r²SCAN+rVV10 predicts that (0001) surface of fluorinated α-Al2O3, 15.3 bridging fluorine atoms per nm², with a further 4.4 HF per nm² adsorbed (1.37 nm² cell) (remark: a rebuilt layer, which a real surface needn't reach; from a provisional projection) has an average F–Al ICOHP of added F bonded to 2 Al of -5.03 eV and a mean F-Al bond order (ICOBI) for added F bonded to 2 Al of 0.36.